Computed values

Within Boltzmann equation in r2SCAN+rVV10, ordered Cd0.25Zn0.75Te (P-43m, #215) is found to have a relative coherence contribution to the lattice thermal conductivity at 300 K (BTE, r2SCAN) of 1.53 %, a max-to-min anisotropy ratio of the phonon thermal conductivity at 300 K from r²SCAN BTE calculations of 1.00, a minimum principal component of κph(300 K) from the BTE at the r²SCAN level of 7.75 W/m·K, a mean relative phonon linewidth at 300 K (BTE, r2SCAN) of 1.19 % and a lattice thermal conductivity (κxx + κyy + κzz)/3 at 300 K (r2SCAN, BTE) of 7.75 W/m·K.